Simulation summary

We ran PBEsol on HSE06 geometries on a nearest-neighbor Nb$_\text{Hf}$–In$_\text{Hf}$ pair in monoclinic HfO$_{2}$ (space group P2$_{1}$/c, monoclinic) (charge -1, spin 1/2, about C1 symmetry, nucleus: O with 3 Hf at 2.15 to 2.26 Å and 1 Nb at 2.16 Å, 2.16 Å from the atom with the most spin) and found that its isotropic ¹⁷O hyperfine coupling a is 2.25 MHz, its axial ¹⁷O hyperfine coupling b (A∥ = a + 2b) is -4.07 MHz, its quadrupole coupling eQVzz/h of ¹⁷O is -1.03 MHz and its net spin on the atom (in its Voronoi cell) is 0.040 electrons.